1. Ga3AlP2As2 [Pm, #6], Si-for-P substitution (SiP) (next to 4 Ga), 1 out of 8: HSE06 computed widest DOS gap near the Fermi level E_F 1.745 eV, computed E_gap (HOMO-LUMO) 0.000 eV